Computed values

Compound; Space group; System; Functional; Remark; Surface energy [J/m2]
Cs4Nb20S41; R3m; (0001) surface; r²SCAN+rVV10; -; 0.2
Y2HfS5; Pnma; (011) surface; r2SCAN; -; 0.7
Ni2Ga2Al; P-3m1; (01-12) surface, no spin; PBEsol; -; 1.8
Mo4Cr4Re4Si23; C2; (0 0 1)-oriented surface, nonmagnetic calculation; r2SCAN; may be polar; 2.1
HfTiN2; P63/mmc; (10-11) surface; r2SCAN; -; 2.2
In3P6N13; R3m; (10-11)-oriented surface; r2SCAN; may be polar; 1.8
RhIrSb; Pnma; (1 0 3)-oriented surface; r2SCAN; -; 1.3
Cs8K4La4H3F21; P-1; (010) surface; r2SCAN; -; 0.3
Ca2TiO4; I4/mmm; (0 0 1)-oriented surface; r²SCAN+rVV10; -; 1.2
AgPb3SiSe4Br3; P63; (11-21)-oriented surface; r2SCAN; -; 0.3
Ca3AlN3; P21/c; (0 1 1)-oriented surface; r²SCAN+rVV10; -; 1.4
ScSF; P42/mmc; (1 0 1)-oriented surface; r2SCAN; -; 0.7
LiSr4AgAs2Te2; Pmmn; (1 2 1)-oriented surface; r²SCAN+rVV10; -; 0.8
CuAl3PN5; C2221; (0 4 1)-oriented surface; r2SCAN; may be polar; 2.5
Y2Zn; Pnma; (1 1 1)-oriented surface; r2SCAN; -; 1.3
indium titanate; Pnma; (1 0 0)-oriented surface; r2SCAN; -; 1.0
Na16Si7O20(O2)2; P1; (1 0 0)-oriented surface; r2SCAN; -; 0.4
Ba2Pd3Ag8Cd6; R-3m; (02-21)-oriented surface; r2SCAN; -; 0.8
ordered ZnSnSb1.5As0.5; C2; (2 0 -1)-oriented surface; r²SCAN+rVV10; -; 0.7
ordered Ge0.5Si0.5; R-3m; (11-26)-oriented surface; r2SCAN; -; 1.3
Pb4Zr9N6; R-3m; (0001) surface; r2SCAN; -; 0.1
Fe3GaSi2; P6/mmm; (20-21)-oriented surface; r2SCAN; -; 1.9
Ag2HgGeTeS3; Cm; (1 1 0)-oriented surface; r²SCAN+rVV10; -; 0.4
LiTaIr3; R-3m; (0001)-oriented surface; r2SCAN; -; 0.7